Simulation summary

1. Ti4CoNiAl5 [Pm]: MS-PBEl near-Fermi-level density of states (DOS, window half-width ≈ 0.4 eV) 0.575 states/eV per atom
2. ordered WSe1.5Te0.5 [P2/m], 2D sheet, 1L nanosheet: HSE06+D3(BJ) (remark: doubtful: it includes the strain energy of another functional's geometry) E_f -0.30 eV/atom
3. chalcopyrite CuAlSe2: r²SCAN+rVV10 computed width of the largest electronic gap close to EF 1.519 eV, computed HOMO-LUMO energy gap ΔEHL 1.519 eV; vs expt.: band gap 2.67 eV (direct)
4. Pt5Se7STe2 [P1], dopant pair: middle: DFT (LDA) near-Fermi-level density of states (DOS, window half-width ≈ 0.4 eV) 0.302 states/eV per atom
5. Sc4Ru2PdGa [R-3m], (11-20) surface, 4.5 Å film: DFT-PBEsol computed Eg 0.00 eV
6. Sr2PtNi3Sb4 [P-4m2]: r²SCAN+SOC near-Fermi-level density of states (DOS, window half-width ≈ 0.4 eV) 0.541 states/eV per atom
7. BaSr2Ca3 [P4/mmm]: HSEsol near-Fermi-level density of states (DOS, window half-width ≈ 0.4 eV) 1.212 states/eV per atom
8. La3YNi14 [R3m]: MACE-MPA-0 (machine-learned potential) transverse wave speed cT in a polycrystalline solid 2.437 km s⁻¹, ΘD (elastic) 330.4 K